Simulation summary

Calculations on a 5-layer stack of MoS2 in AbA BaB AcA CbC BcB stacking (sites lettered from the bottom, anions in capitals) with rev-vdW-DF2 with spin-orbit coupling (remark: not checked against measurements) yield a VB edge position at Γ relative to E_vac on the upper side of -5.575 eV, a proportion of the valence-band-edge state localised in layer 1 from the bottom of 1 %, a proportion of the valence-band-edge state localised in layer 2 from the bottom of 10 %, a proportion of the valence-band-edge state localised in layer 3 from the bottom of 34 %, a proportion of the valence-band-edge state localised in layer 4 from the bottom of 43 % and a proportion of the valence-band-edge state localised in layer 5 from the bottom of 11 %.

With r2SCAN meta-GGA, we obtain for LuNi₄As₂ (P4₂/mnm) a cell length a of 7.137 angstrom and a unit-cell parameter c of 3.719 angstrom.

With DFT (PBEsol), we obtain for the jump of one solute Mo atom into a neighboring Rh vacancy in Rh (Fm-3m) (jump vector (0, 0.5, 0.5) in fractional coordinates, jump length 2.69 Å) (remark: not checked against measurements) a migration barrier of 2.21 eV.

With DFT (PBEsol), we obtain for wurtzite-structure Al₀.₆₇Sc₀.₃₃N containing 2.08 at.% magnesium and 2.08 at.% titanium relative to total cations (fully relaxed, single Al₃₀Sc₁₆TiMgN₄₈ SQS, single domain) (remark: the same calculation in r2SCAN+rVV10 missed its lab check) a piezo coefficient d33 of 35.2 pm/V, a piezo coefficient d31 of -12.3 pm/V, a piezo coefficient d15 of -2.4 pm/V and a d33,f (clamped film, along c) of 16.40 pm/V.

With r²SCAN+rVV10, we obtain for a slab model of the orthorhombic Pca21 Hf₀.₅Zr₀.₅O₂ (111) surface (free-standing, 5 cation layers) (c-axis polarization, alternating hafnium and zirconium planes, uptake of 2 H₂O per face, negative face gaining 1 H⁺ from the positive face, both per 45 Å² cell) (remark: the same calculation in HSE06 missed its lab check; sensitive to the arrangement of H; the k-mesh can miss a band edge) an ionization energy (IE) from the bulk VBM at the face with positive polarization charge of 6.20 eV and a bulk-referenced ionization potential of the negatively polarized surface of 6.26 eV.

With harmonic transition-state theory on optB88-vdW//rev-vdW-DF2, we obtain for splitting of chemisorbed HCN into adsorbed CN and a hydrogen adatom on Si-terminated C54-type TiSi₂(111) (remark: the same calculation in rev-vdW-DF2 missed its lab check on barriers) a log10 of the forward rate coefficient in s⁻¹ at 200 °C of -0.6, a log10 of the forward rate coefficient in s⁻¹ at 300 °C of 1.9, a log10 of the forward rate coefficient in s⁻¹ at 400 °C of 3.6 and a log10 of the probability of reaction per surface impingement from the gas at 300 °C of -1.2.

Calculations on TaI₄_ads → TaI₃_ads + I_ads on silicon-terminated TaSi₂(10-12) with harmonic transition-state theory on rev-vdW-DF2 (remark: this method missed its lab check on barriers; the surface itself rearranges) yield a log₁₀(k_−1/s⁻¹), reverse step, per site with θ = 1 for each reacting adsorbate, T = 300 °C of 7.9.

Calculations on an O atom (bonded to 1 Ga and 2 Zn; 2.88 Å from the defect) at an O vacancy holding one H (charge -1; as H on metal; the missing O was bonded to 1 Ga and 3 Zn; nearest metals Zn at 1.4 Å, Zn at 1.9 Å, Zn at 2.0 Å, Ga at 2.3 Å and Zn at 3.3 Å) in a-Ga-Zn-O (cation ratio Ga:Zn = 1:5) with r2SCAN meta-GGA (remark: not checked against measurements; a learned potential made the glass; it may ionize in a larger cell; metals trap two of the electrons, and in HSE06 such forms are almost never as stable as charge +1; without the cell's charged background, about 0.2 eV higher per unit of positive charge; with the core hole its sign may differ) yield an initial-state O 1s core-level binding energy shift relative to the O average in the defect-free film of -0.73 eV and an initial-state O 1s core-level binding energy shift relative to the same atom in the defect-free structure of 0.13 eV.

With r²SCAN+rVV10, we obtain for the polar Pca2₁ phase of ZrO₂ with 3.12 cat.% Sr and compensating vacancies on 1.56% of O sites (uniform cation-plane-crossing switching path through Pbcm (oxygen crosses), (001) film, ε_biax = 0%, one quasirandom Zr₃₁SrO₆₃ cell) an average displacement of the anions with respect to the cations of 0.693 angstrom and a path-averaged dynamical charge of the anion of -2.01 e.

With LAK on r²SCAN geometries, we obtain for an In atom (bonded to 6 O; 2.92 Å from the defect) at interstitial H (charge -1; as H on metal; nearest metals In at 1.8 Å, Ga at 2.7 Å, In at 2.9 Å, Ga at 3.3 Å and Ga at 3.7 Å) in amorphous mixed oxide of indium, gallium and zinc in the atomic proportions 2:2:1 (remark: such values missed their lab check, which had only other elements; a learned potential made the glass; usually not the lowest form at this charge; includes a lasting rearrangement of the glass) a ¹¹⁵In C_Q of -279 MHz.

With scalar-relativistic r²SCAN, we obtain for an isolated neutral K–Ta atom pair (best candidate found for the electronic ground state) an ε_HOMO(R = 2.2 Å) of -2.91 eV, an ε_HOMO(R = 2.4 Å) of -2.88 eV, an ε_HOMO(R = 2.6 Å) of -2.76 eV and an ε_HOMO(R = 2.8 Å) of -2.62 eV.

With r2SCAN meta-GGA, we obtain for an O atom (bonded to 2 In and 2 Zn; 3.23 Å from the defect) at an O vacancy (charge 0; the missing O was bonded to 3 In and 1 Zn; nearest metals In at 1.7 Å, In at 2.1 Å, Zn at 2.3 Å, In at 2.4 Å and Zn at 3.3 Å) in amorphous In-Ga-Zn oxide (In:Ga:Zn = 4:1:1) (remark: such values missed their lab check; a learned potential made the glass; it may ionize in a larger cell) a NQCC C_Q for ¹⁷O of -2.23 MHz and an EFG asymmetry parameter η of 0.49.

Calculations on bis(cyclopentadienyl)dihydridomolybdenum adsorbed on a full inhibitor layer of (dimethylamino)trimethylsilane (bound by SiMe3(NMe2) → SiC5H14N* + ½ H2; 2.0 per nm²), less one molecule per cell, on bare W(110) (1.48 nm² cell, gas at 10 Pa) with transition-state theory on r²SCAN+rVV10 (remark: not checked against measurements; with estimated vibrations) yield a lg θeq for molecular adsorption at 250 °C, with no reactions considered of 0.0.

Calculations on the initial uptake of tricarbonyl(trimethylenemethane)ruthenium with no inhibitor on bare tungsten(110) versus amorphous SiO₂, OH coverage 4.1 nm⁻² (P_prec = 10 Pa) with transition-state theory on rev-vdW-DF2//r²SCAN+rVV10 (no better than guessing on published processes) (remark: this method missed its lab check on sticking probabilities; first steps on ideal surfaces, not a film's selectivity; one patch of a glass that a learned potential made; the limits are for a further step that takes 1 s or no time; the reference surface relaxed to a lower form; the slab has a lower form; this approach missed its lab check on selectivity; uptake on W(110) may be too high) yield a lower limit of log10 of the uptake-rate ratio W(110)/SiO₂ at 250 °C of 7.9, a lower limit of log10 of the uptake-rate ratio W(110)/SiO₂ at 350 °C of 7.5, an upper bound of log_10(r_W(110)/r_SiO₂), r = uptake rate, at 250 °C of 10.3 and an upper bound of log_10(r_W(110)/r_SiO₂), r = uptake rate, at 350 °C of 11.6.

Calculations on the gas-phase reaction Al(CH3)BrCl → AlCl + CH3Br with PBE0-D3(BJ) (remark: not checked against measurements) yield a ΔH_298K of reaction of 284.8 kJ mol⁻¹ and an entropy of reaction at 298 K and 1 bar of 121 J/(mol K).

With r²SCAN + Boltzmann transport with a constant relaxation time, we obtain for AuCu3-type LuGa₃ (r2SCAN-relaxed structure) (remark: this method missed its lab check on Hall coefficients for a constant mean free path) a low-field ordinary Hall constant at 295 K (positive if hole-like) of -2.48 ×10⁻¹⁰ m³/C.